First-principles data

| compound | system | method | remark | change in the mean binding-energy difference O 1s less In 3d (relative to crystalline In2O3) [eV] | change in the mean binding-energy difference O 1s less Ga 2p (relative to crystalline β-Ga2O3) [eV] | change in the mean binding-energy difference O 1s less Zn 2p (relative to crystalline ZnO) [eV] |
|---|---|---|---|---|---|---|
| amorphous InGaZnO4 | defect-free, melt-quenched sample 6 | LAK ΔSCF on r²SCAN geometries | such values missed their lab check; a learned potential made the glass | 0.16 | -0.25 | -0.39 |